{"formula": "amorphous InGaZnO4", "case": "O atom (bonded to 1 In, 2 Ga and 1 Zn; 2.78 Å from the defect) at an O vacancy holding two H (charge +2; as one H on metal and a hydroxyl; the missing O was bonded to 2 Ga and 1 Zn; nearest metals Ga at 1.8 Å, Ga at 1.9 Å, Zn at 2.5 Å, Zn at 3.9 Å and Ga at 3.9 Å)", "xc": "r²SCAN", "remark": "not checked against measurements; a learned potential made the glass; without the cell's charged background, about 0.2 eV higher per unit of positive charge; with the core hole its sign may differ", "initial-state ΔBE(O 1s) vs. the O mean in the defect-free film [eV]": 0.87, "O 1s binding energy shift in the initial-state approximation, relative to the same atom without the defect [eV]": 0.54}